Computed values

Compound  Symmetry  Case  Method  Remark  Result
Cl4OOsTl  -  substitutional As impurity at the O site in a sheet, 1 out of 4  HSE06 hybrid DFT  -  near-Fermi-level density of states (DOS, window half-width ≈ 0.4 eV) 0.320 states/eV per atom
intermetallic MgIrCuAl  F-43m, No. 216  substitutional Pd impurity at the Ir site, 1 out of 8  r²SCAN-L  doubtful  near-Fermi-level density of states (DOS, window half-width ≈ 0.4 eV) 0.372 states/eV per atom
intermetallic Ta4W3Ir  Pmmm, No. 47  substitutional Hf impurity at the Ta site (next to 8 W), 6.25% Hf-doped  r2SCAN meta-GGA  -  near-Fermi-level density of states (DOS, window half-width ≈ 0.4 eV) 0.515 states/eV per atom
Pd2AuBi  Fm-3m  Sb substituting for Bi, 1 in 8  r²SCAN+SOC  -  near-Fermi-level density of states (DOS, window half-width ≈ 0.4 eV) 0.375 states/eV per atom
FeCoAl  P3m1  -  MS-PBEl  -  near-Fermi-level density of states (DOS, window half-width ≈ 0.4 eV) 0.631 states/eV per atom; spin polarization P close to the Fermi level -18.58 %; highest spin magnetic moment among all atomic sites 2.644 μ_B
TaNb14Mo  P4/mmm  neutral Nb vacancy (site 2 of 5), 32-atom cell  vdW-DF3-opt1  -  near-Fermi-level density of states (DOS, window half-width ≈ 0.4 eV) 1.264 states/eV per atom
Ti4CoSn  P4/mcc  -  DFT-LDA  -  near-Fermi-level density of states (DOS, window half-width ≈ 0.4 eV) 1.377 states/eV per atom
scandium ruthenium nickel silicide (ScRuNiSi2)  I-4m2, No. 119  neutral Si antisite on the Ni site, 25-site supercell  HSE03  -  near-Fermi-level density of states (DOS, window half-width ≈ 0.4 eV) 0.380 states/eV per atom
silver aluminum telluride (AgAl2Te4)  P-42m, No. 111  neutral interstitial N, 28-site supercell  WC  -  near-Fermi-level density of states (DOS, window half-width ≈ 0.4 eV) 0.375 states/eV per atom
Al2CuFePt2Ti2  P-4m2, No. 115  neutral Cu antisite on the Fe site, 32-site supercell  r2SCAN meta-GGA  -  near-Fermi-level density of states (DOS, window half-width ≈ 0.4 eV) 0.462 states/eV per atom; spin polarization P close to the Fermi level 8.14 %; total spin magnetic moment of the cell 5.282 μ_B; highest spin magnetic moment among all atomic sites 2.136 μ_B
Mg2Cu3Ga  P63/mmc  -  DFT (PBEsol)  -  near-Fermi-level density of states (DOS, window half-width ≈ 0.4 eV) 0.274 states/eV per atom; shear modulus (VRH average) 63.53 GPa; E_VRH 157.5 GPa; elastic stiffness c11 189.6 GPa; elastic stiffness c12 53.81 GPa; elastic stiffness c13 51.65 GPa
barium titanium oxide (Ba3Ti2O6)  I4/mmm, No. 139  -  DFT (PBEsol)  -  near-Fermi-level density of states (DOS, window half-width ≈ 0.4 eV) 0.424 states/eV per atom
intermetallic Ti3WAl2  P4/mmm, No. 123  neutral Ti antisite on the W site, 24-site supercell  SG4  -  near-Fermi-level density of states (DOS, window half-width ≈ 0.4 eV) 0.834 states/eV per atom
ordered ScSe0.75S0.25  Cmmm, No. 65  substitutional B impurity at the Se site (site 2 of 2), 1 out of 12  HSEsol  -  near-Fermi-level density of states (DOS, window half-width ≈ 0.4 eV) 0.370 states/eV per atom
tetragonal CuO2Sr  -  substitutional Al impurity at the Cu site, 8.33% Al-doped  r2SCAN meta-GGA  -  near-Fermi-level density of states (DOS, window half-width ≈ 0.4 eV) 0.164 states/eV per atom
LaRuRhAs2  I-4m2  neutral Rh-on-La antisite, 25-atom cell  r2SCAN meta-GGA  -  near-Fermi-level density of states (DOS, window half-width ≈ 0.4 eV) 0.477 states/eV per atom
Ba2MnZn2As2O2  I4/mmm  neutral Zn vacancy, 36-atom cell  HSE06 hybrid DFT  -  near-Fermi-level density of states (DOS, window half-width ≈ 0.4 eV) 0.127 states/eV per atom; spin polarization P close to the Fermi level 31.01 %; total spin magnetic moment of the cell 18.68 μ_B; highest spin magnetic moment among all atomic sites 4.141 μ_B
intermetallic Mg5In  C2/m, No. 12  substitutional Zn impurity at the Mg site (site 3 of 3), 1 out of 45  HSE06 hybrid DFT  doubtful  near-Fermi-level density of states (DOS, window half-width ≈ 0.4 eV) 0.336 states/eV per atom
Zr5TaSb2  C2/c  -  r2SCAN meta-GGA  -  near-Fermi-level density of states (DOS, window half-width ≈ 0.4 eV) 0.778 states/eV per atom
ordered W0.25Mo0.75C  Pmn2_1, No. 31  -  DFT (PBEsol)  -  near-Fermi-level density of states (DOS, window half-width ≈ 0.4 eV) 0.210 states/eV per atom
Pt3Al  P4/mbm  -  HSE06 hybrid DFT  -  near-Fermi-level density of states (DOS, window half-width ≈ 0.4 eV) 0.411 states/eV per atom
intermetallic Ti6Ru5Ir  Immm, No. 71  substitutional Sc impurity at the Ti site (next to 2 Ir and 6 Ru), 1 out of 12  r²SCAN+rVV10  -  near-Fermi-level density of states (DOS, window half-width ≈ 0.4 eV) 0.312 states/eV per atom
Ba3Sr2Al5Sn  P-6m2  Si substituting for Al (4-fold site), 1 in 20  r²SCAN+SOC  -  near-Fermi-level density of states (DOS, window half-width ≈ 0.4 eV) 0.368 states/eV per atom
intermetallic YPt5Pd2  Pbam, No. 55  substitutional Au impurity at the Pd site, 1 out of 8  optB88-vdW  -  near-Fermi-level density of states (DOS, window half-width ≈ 0.4 eV) 1.016 states/eV per atom
ordered PuSe0.75S0.25  Pm-3m, No. 221  -  DFT (PBEsol)  -  near-Fermi-level density of states (DOS, window half-width ≈ 0.4 eV) 2.966 states/eV per atom; spin polarization P close to the Fermi level 89.99 %; shear modulus (VRH average) 42.33 GPa; E_VRH 107.7 GPa; highest zone-center phonon frequency of the computed cell 213.5 cm⁻¹; highest spin magnetic moment among all atomic sites 5.004 μ_B
intermetallic Ca2Au3Bi  P6/mmm, No. 191  -  DFT (PBEsol)  doubtful  near-Fermi-level density of states (DOS, window half-width ≈ 0.4 eV) 0.374 states/eV per atom
hafnium aluminum silicide (Hf2AlSi2)  Immm, No. 71  -  DFT (PBEsol)  -  near-Fermi-level density of states (DOS, window half-width ≈ 0.4 eV) 0.415 states/eV per atom
intermetallic Mg14InBi  P4/mmm, No. 123  neutral In antisite on the Mg site (site 3 of 5), 32-site supercell  HSEsol  -  near-Fermi-level density of states (DOS, window half-width ≈ 0.4 eV) 0.365 states/eV per atom
fluorite-type Al2Pt  -  -  vdW-DF3-opt1  -  near-Fermi-level density of states (DOS, window half-width ≈ 0.4 eV) 0.393 states/eV per atom
1T'-TaTe2  -  -  rVV10  -  near-Fermi-level density of states (DOS, window half-width ≈ 0.4 eV) 0.420 states/eV per atom
zirconium nitride (Zr3N2)  R3m, No. 160  neutral missing N atom (site 1 of 2), 35-site supercell  HSE06 hybrid DFT  -  near-Fermi-level density of states (DOS, window half-width ≈ 0.4 eV) 0.482 states/eV per atom
titanium chromium aluminum carbide (Ti3CrAl2C2)  P3m1, No. 156  -  mBEEF  -  near-Fermi-level density of states (DOS, window half-width ≈ 0.4 eV) 0.454 states/eV per atom